Crystal, Case, Theory, Remark, Result
a free-standing (100) film of 8 cation layers cut from tetragonal (P42/nmc) HfO2, "indexed on a 3.6 × 3.6 × 5.2 Å cell, with 3 × (O replaced by NH) on each face per 37 Å² cell", HSE06 on r2SCAN+rVV10 geometries, this method missed its lab check; it may have no barrier to the lower form; sensitive to the arrangement of H; only metastable; the k-mesh can miss a band edge, bulk-referenced ionization potential (average of the two surfaces) 6.04 eV
free-standing (011) slab of polar orthorhombic (Pca21) Hf₀.₅Zr₀.₅O₂ with 8 cation layers, "polar axis c, Hf and Zr in alternate planes, at +1.5% biaxial strain, with 1 × (OH⁻ added on the positive face and H⁺ added on the negative face) per 39 Å² cell", one-shot HSE06 on r2SCAN+rVV10 orbitals and geometries, this method missed its lab check; sensitive to the arrangement of H; the k-mesh can miss a band edge, ionisation potential from the bulk valence band maximum at the positively polarised face 8.13 eV; ionisation potential from the bulk valence band maximum at the negatively polarised face 6.68 eV